compound; symmetry; system; method; remark; defect formation enthalpy ΔHf [eV]
monoclinic Cs2BeO2; C2/m; neutral H interstitial (H_i), 30 atoms per supercell, pure elements as reference; DFT-LDA; doubtful: it includes the strain energy of another functional's geometry; 0.83
tetragonal Sc2ZrAlC; P4/mmm; neutral Zr vacancy defect (Vac_Zr), 30 atoms per supercell, pure elements as reference; DFT (r2SCAN); -; 3.44
Cd5ZnS3Se3; Pm; neutral Cd vacancy (site 1 of 5), 24-atom cell, from the pure elements; r2SCAN+D3(BJ)-ATM; -; 4.11
cubic SrTiO3; -; neutral antisite Ti on the Sr sublattice (Ti_Sr), 40 atoms per supercell, pure elements as reference; SevenNet-0+D3(BJ) (machine-learned potential); doubtful: the cell's symmetry or starting geometry may have kept it from a lower structure; 4.88
monoclinic Ga4Al2P3Sb3; Pm; neutral antisite Ga on the Sb sublattice (Ga_Sb) (next to 1 Al and 3 Ga), 24 atoms per supercell, pure elements as reference; SOGGA; doubtful; 0.71
hexagonal YNi3AlB; P6/mmm; neutral Ni vacancy defect (Vac_Ni), 36 atoms per supercell, pure elements as reference; hybrid DFT (HSE06); doubtful: it includes the strain energy of another functional's geometry; 2.01
monoclinic Sn3SiGe4; Cm; neutral Ge vacancy defect (Vac_Ge) (site 8 of 8), 48 atoms per supercell, pure elements as reference; r2SCAN+SOC; doubtful: it includes the strain energy of another functional's geometry; 2.02
tetragonal MgLa14Bi; P4/mmm; neutral La vacancy defect (Vac_La) (site 1 of 5), 32 atoms per supercell, pure elements as reference; PET-OMAD-S (machine-learned potential); -; 0.80
tetragonal La2Cu3ZnAl4; P-4m2; neutral La vacancy defect (Vac_La), 30 atoms per supercell, pure elements as reference; DFT (PBEsol); -; 4.15
cubic RuPd7; Fm-3m; neutral O interstitial (O_i), Ru-rich limit, 32-atom supercell; vdW-DF-C09; doubtful: it includes the strain energy of another functional's geometry; -0.22
monoclinic Ta6Nb2CN3; P2/m; neutral N vacancy defect (Vac_N) (site 1 of 3), 24 atoms per supercell, pure elements as reference; DFT (PBEsol); -; 3.25
Ti5Si; R32; neutral N interstitial, 24-atom cell, Ti-rich; DFT (PBEsol); -; -2.50